DFT results

| Formula | Space group | Theory | Mean combined spin moment of each Cu atom and the polarization it induces [Bohr magnetons] |
|---|---|---|---|
| orthorhombic Cu2ZnO3 | Pmmn, #59 | DFT (r2SCAN) | 0.76 |